DFT results

Br6CeCsIn2 (R3, rhombohedral)
functional: HSE06 hybrid DFT
calculated band gap Eg: 3.6 eV

HfVRh6 (P4/mmm)
functional: r2SCAN meta-GGA
calculated band gap Eg: 0.0 eV

Fr2KTbI6 (Fm-3m)
functional: HSE06 hybrid DFT
remark: 4f levels left out
calculated band gap Eg: 4.3 eV

Cu2NiP (R3m, rhombohedral)
functional: r2SCAN meta-GGA
calculated band gap Eg: 0.0 eV

AlBiNi2Ti2 (I-42d, tetragonal)
functional: r2SCAN meta-GGA
calculated band gap Eg: 0.6 eV

La3Sb2Y (Ibam, orthorhombic)
functional: r2SCAN+rVV10
calculated band gap Eg: 0.0 eV

SrPa(BO3)2 (R-3)
functional: r2SCAN meta-GGA
calculated band gap Eg: 1.1 eV

CoO4PdRb2 (Amm2, orthorhombic)
functional: HSE06 hybrid DFT
calculated band gap Eg: 2.3 eV

Sb3Se6Sn (P21/m, monoclinic)
functional: HSE06 hybrid DFT
calculated band gap Eg: 0.0 eV

C12H28N2O4Pd (P-1)
functional: HSE06 hybrid DFT
calculated band gap Eg: 4.8 eV

BrHHgSe (Cm, monoclinic)
functional: HSE06 hybrid DFT
calculated band gap Eg: 2.1 eV

FrNiPS4 (I4/mcm)
functional: HSE06 hybrid DFT
calculated band gap Eg: 3.0 eV

Sm2O3 (samaria) (Ia-3, cubic)
functional: r2SCAN meta-GGA
remark: 4f levels left out
calculated band gap Eg: 4.3 eV
experiment: band gap = 5.0 eV (cubic)

AmBS3 (Pna21, orthorhombic)
functional: HSE06 hybrid DFT
calculated band gap Eg: 1.6 eV

LaNOSr (Pbcm, orthorhombic)
functional: r2SCAN meta-GGA
calculated band gap Eg: 1.4 eV

GaInMgSe4 (I-4, tetragonal)
functional: HSE06 hybrid DFT
calculated band gap Eg: 2.5 eV

Ba2Pd6Bi (C2/m)
functional: r2SCAN meta-GGA
calculated band gap Eg: 0.0 eV

Nd2O3 (neodymium(III) oxide) (Ia-3, cubic)
functional: HSE06 hybrid DFT
remark: 4f levels left out
calculated band gap Eg: 5.1 eV
experiment: Nd2O3 (C-form, Ia-3): optical gap = 4.0 eV (film, 298 K, UV absorption edge)

F9Mn2O2 (C2/c, monoclinic)
functional: HSE06 hybrid DFT
calculated band gap Eg: 2.5 eV

Cu6GaSn (P-6m2, hexagonal)
functional: r2SCAN meta-GGA
calculated band gap Eg: 0.0 eV

C5H4MgN2O5 (P21)
functional: HSE06 hybrid DFT
calculated band gap Eg: 4.6 eV

CrP4 (chromium tetraphosphide) (Cc, monoclinic)
functional: HSE06 hybrid DFT
calculated band gap Eg: 0.0 eV

C8H6Br2O4 (P21/c, monoclinic)
functional: HSE06 hybrid DFT
calculated band gap Eg: 2.1 eV

Cs3SeTe (P-6, hexagonal)
functional: HSE06 hybrid DFT
calculated band gap Eg: 2.0 eV

C10H11NO4S (P-1, triclinic)
functional: HSE06 hybrid DFT
calculated band gap Eg: 3.1 eV

BaO9Si3Ti (P-6c2, hexagonal)
functional: HSE06 hybrid DFT
calculated band gap Eg: 5.0 eV

Mn4(C2O4)(PO4)2·2H2O (P21/c, monoclinic)
functional: HSE06 hybrid DFT
calculated band gap Eg: 3.7 eV

MgRh5In4 (P4/mmm)
functional: r2SCAN meta-GGA
calculated band gap Eg: 0.0 eV

FrHoK2O8P2 (P-3m1, trigonal)
functional: HSE06 hybrid DFT
remark: 4f levels left out
calculated band gap Eg: 6.6 eV

Cu11P3 (Amm2, orthorhombic)
functional: r2SCAN meta-GGA
calculated band gap Eg: 0.0 eV

NaBa2Ag2 (P4/mbm)
functional: r2SCAN meta-GGA
calculated band gap Eg: 0.0 eV

AsNi2PSr (I4mm, tetragonal)
functional: HSE06 hybrid DFT
calculated band gap Eg: 0.0 eV